According to LAK on r²SCAN geometries, an O atom (bonded to 2 In and 2 Zn; 2.71 Å from the defect) at an O vacancy holding two H (charge +2; as one H on metal and a hydroxyl; the missing O was bonded to 2 In and 2 Zn; nearest metals Zn at 2.0 Å, In at 2.1 Å, In at 2.6 Å, Zn at 3.0 Å and Zn at 3.0 Å) in a-InZnO (In:Zn = 1:2) (remark: such values missed their lab check; a learned potential made the glass) has a quadrupole coupling C_Q of ¹⁷O of 1.71 MHz.
At the r²SCAN+rVV10 level, tetragonal (P42/nmc) HfO2 with In on 3.12% of the cation sites and Nb on 3.12% of the cation sites (stress-free, one quasi-random Hf30InNbO64 cell) shows a mean Bader charge of In of 2.03 e, a mean Bader charge of Hf of 2.74 e, a mean Bader charge of Nb of 2.85 e and a mean Bader charge of O of -1.36 e.
At the PBE0-D3(BJ)//ωB97X-D3(BJ) level, the gas-phase dissociative ionization e⁻ + HNO3 → NO3⁺ (as loosely held pieces) + H + 2 e⁻ (parent molecule: nitric acid) shows a thermochemical threshold energy at 0 K of 15.86 eV.
At the CCSD(T)//ωB97X-D3(BJ) level, gaseous InH2(SMe) (name: dihydrido(methanethiolato)indium) (remark: not checked against measurements) shows a vertical ionization energy of 9.02 eV, an adiabatic ionization energy of 8.55 eV, a vertical electron affinity of 0.17 eV, an adiabatic electron affinity of 0.75 eV and an anion vertical detachment energy of 1.51 eV.